First-principles data

normal spinel magnesium orthotitanate, neutral vacancy on the Mg sublattice, 28-site supercell by PBE -> net magnetic moment of the simulation cell (spin only) 2 μB, largest on-site spin moment 0.280 μB
4H-SnS2 (P63mc), sheet, 2 layers by PBE+D3(BJ) -> E_vac − E_CBM 5.26 eV [experiment: SnS2 (P-3m1): electron affinity 4.16 eV (single crystal, 300 K, slight surface contamination, possible band bending, XPS and IPES)]
ZrHfCN (R3m, rhombohedral) by PBEsol -> density of electronic states g(E) within roughly 0.4 eV on either side of the Fermi level 0.235 states/eV per atom
magnesium germanium phosphide (MgGeP2) (Pna21, orthorhombic), (010)-oriented surface, 4.1 Å slab by HSE06 -> calculated smallest direct gap 2.329 eV [experiment: bulk MgGeP2 (sphalerite, F-43m): band gap 2.0 eV]
ordered Ga0.5Al0.5P (P-4m2, tetragonal), substitutional Ge impurity at the Ga site, substitution level 1/8 by PBE (remark: doubtful) -> energy of substitution 1.63 eV
GaAl3Sb3As (Amm2) by PET-OMat-S (machine-learned potential) -> compression modulus 51 GPa
rock-salt HfC (Fm-3m), (001) surface, 20.9 Å film by PET-OMat-S (machine-learned potential) -> surface energy γ 1.72 J m-2 [experiment: HfC (phase not stated): mean surface energy 2.13 J/m² (1723 K, multiphase equilibrium)]
EuGe2-type CaSi2 (P-3m1), neutral Si vacancy, 27-atom cell, Ca-rich by PET-OMAD-S (machine-learned potential) -> defect formation enthalpy ΔHf -0.05 eV
Zr4Se5S3 (P1) by PET-MAD-S 1.6 (machine-learned potential) -> enthalpy of formation -1.57 eV/atom
β-hafnium nitride bromide, two-dimensional crystal, 1-layer slab by r2SCAN+rVV10 -> E_vac − E_CBM 4.24 eV
SnGaCu6 (P-6m2, hexagonal) by LDA -> calculated VBM–CBM gap 0.00 eV
yttrium orthoaluminate (YAlO3) (R-3c, rhombohedral) by PBE -> calculated VBM–CBM gap 5.12 eV
Hf2CO (R-3m, rhombohedral) by PBE -> elastic Debye temperature θD 423.6 K
Hg2K(100) slab (Imma, orthorhombic), 7.6 Å slab by r²SCAN -> work function Φ 2.92 eV
AlGa2In2As5(11-20) slab (R3m, rhombohedral), 4.1 Å slab by PBEsol -> E_vac − E_CBM 3.71 eV
CoSe (P63/mmc), (11-20) surface, 5.3 Å film by PBE -> density of electronic states g(E) within roughly 0.4 eV on either side of the Fermi level 0.885 states/eV per atom
V3Co (Pm-3n), Mn substituting for Co, 1 in 8 by PBEsol -> density of electronic states g(E) within roughly 0.4 eV on either side of the Fermi level 0.929 states/eV per atom
Zn2AuNi2Ti (P4mm, tetragonal) by PET-OMat-S (machine-learned potential) -> lowest optical phonon frequency at Γ (imaginary shown as negative) 66.59 1/cm
Ti3WO8 (Cmmm, orthorhombic), neutral vacancy on the Ti sublattice (site 1 of 2), 24-site supercell by PBE (remark: doubtful) -> density of electronic states g(E) within roughly 0.4 eV on either side of the Fermi level 0.000 states/eV per atom
AlBN2, (11-20)-oriented slab, t_film ≈ 7 Å, surface ∥ parent {110}_cubic by LDA -> E_vac − E_VBM 5.09 eV
Ge5Si3 (P3m1), neutral Ge vacancy (site 2 of 5), 32-atom cell by PBE -> average nearest-neighbor outward relaxation at the defect site -0.166 Å, maximum change in position of a host atom 0.530 Å
InCa(100) slab (I4/mmm, tetragonal), 3.6 Å slab by PBEsol -> work function Φ 4.10 eV
WTiC(11-20) slab (P3m1, trigonal), 6.0 Å slab by PBE -> work function Φ 3.67 eV
Co2Ta (Fd-3m, cubic), substitutional Fe impurity at the Co site, substitution level 1/16 by MACE-MPA-0 (machine-learned potential) -> energy of substitution 0.00 eV
HfCeN2(110) slab (P4/mmm, tetragonal), 4.8 Å slab by MACE-MPA-0 (machine-learned potential) -> surface energy γ 0.67 J m-2
tungsten (W), (111)-oriented surface, 5.5 Å slab by PBEsol -> density of electronic states g(E) within roughly 0.2 eV on either side of the Fermi level 0.823 states/eV per atom
ordered Ge0.5Si0.5O2 (Pmn21, orthorhombic) by MACE-MPA-0+D3(BJ) (machine-learned potential) -> volume 8.7 Å^3/atom
copper(II) oxide (CuO) (P42/mmc, tetragonal), (101)-oriented surface, 10.1 Å slab by PBE+D3(BJ) -> density of electronic states g(E) within roughly 0.2 eV on either side of the Fermi level 0.563 states/eV per atom
cesium strontium bromide (CsSrBr3) (Pnma, orthorhombic), (001)-oriented surface, 8.1 Å slab by revPBE+D3(BJ) -> E_vac − E_VBM 6.26 eV
ScGa2AlO6 (R3), Cd substituting for Ga (site 2 of 2), 1 in 8 by r²SCAN -> largest on-site spin moment 0.109 μB
W2Ta2Se7Te (P1, triclinic), substitutional Cl impurity at the Se site (site 6 of 7), substitution level 1/14 by LAK (remark: doubtful: it includes the strain energy of another functional's geometry) -> energy of substitution -0.66 eV
TiNbSi4 (F222), (110) surface, 8.3 Å film by PBE -> work function Φ 3.93 eV